{"compound": "β-Si3N4(0001) with 6.0 NH2 and 6.0 NH per nm²", "system": "band of the rock of NH2 bonded to Si (the lower in wavenumber of 2 such; one mode per cell) at the reacting site after the step N-MoF5* + NH3 → N-MoF4(NH2)* + HF (earlier: MoF6 binds at N-H and loses F as HF; one surface proton had also moved), 1.5 nm² cell", "method": "DFT (PBEsol)", "remark": "not checked against measurements; the product may have lower forms; less sure, as it couples to atoms that were held; rough, from few k-points", "in-plane infrared intensity I_x + I_y per cell [km/mol]": 63}
{"compound": "H-saturated Si(100)-2×1 (two H per dimer, one on each Si)", "system": "band of the rock of CH3 bonded to Si (the highest in wavenumber of 3 such; 3 modes per cell) at the reacting site after the step Si-H* + SiMe3Cl → Si-SiMe3* + HCl, 1.2 nm² supercell", "method": "DFT (PBEsol)", "remark": "not checked against measurements; the product may have lower forms; rough, from few k-points", "in-plane infrared intensity I_x + I_y per cell [km/mol]": 210}
{"compound": "a-SiO₂ (4.1 OH/nm²)", "system": "band of the Si-O stretch of OH bonded to Si (mixed with the motion of the slab's own bonds; bend of OH bonded to Si; the higher in wavenumber of 2 such; one mode per cell) at the reacting site after the step O-H* + O-SiH3* → (O)2SiH2* + H2 (earlier: SiH3(NiPr2) binds at O-H and loses NiPr2 as HNiPr2), 1.5 nm² supercell", "method": "rev-vdW-DF2", "remark": "not checked against measurements; one small patch, and a learned potential made the glass; the product may have lower forms", "IR intensity per cell with the field normal to the surface [km/mol]": 9.4}
{"compound": "clean (0001) face of α-phase Al₂O₃", "system": "band of the skeletal bend at Al bonded to six O (mixed with the Hf-O stretch of O bonded to three Al and Hf; antisymmetric Al-O stretch of O bonded to three Al and Hf; one mode per cell) at the reacting site after the step HfCl4 → HfCl3* + Cl*, 1.4 nm² supercell", "method": "DFT (PBEsol)", "remark": "not checked against measurements; the product may have lower forms; rough, from few k-points", "in-plane infrared intensity I_x + I_y per cell [km/mol]": 230}
{"compound": "a-HfO₂ (6.7 OH/nm²)", "system": "band of the O-H stretch of OH bonded to two Hf (the 2nd highest in wavenumber of 3 such; 2 modes per cell), 1.2 nm² supercell", "method": "rev-vdW-DF2", "remark": "not checked against measurements; one small patch, and a learned potential made the glass", "IR intensity per cell with the field normal to the surface [km/mol]": 55}
{"compound": "Ge(100)-(2×1), with one OH and one H on each dimer, and every OH on the same side of the row", "system": "band of the Ge-O stretch of OH bonded to Ge (4 modes per cell), 1.3 nm² cell", "method": "DFT (PBEsol)", "remark": "not checked against measurements; rough, from few k-points", "in-plane infrared intensity I_x + I_y per cell [km/mol]": 120}